Simulation summary

Formula & System & Theory & Remark & Ge 3d5/2 BE (vs. E$_{vac}$ of the adsorbate-free surface, one-point calibration to experiment) [eV] & Ge 3d5/2 core-level shift with respect to the substrate line [eV] \\
\hline
bare Ge(100), with buckled dimers (p(2×2)) & surface Ge atom (bonded to 3 Ge, and to C and Al of the adsorbate; 0.4 Å below the adsorbate-free surface's top heavy atom) beside intact adsorbed AlMe3, coverage 0.78 per nm² & PBEsol ΔSCF on r2SCAN+rVV10 geometries & its lab check passed, but had no case like this; a 3p hole stands in for the 3d one; at best metastable, as a reacted form is lower & 34.24 & 0.41 \\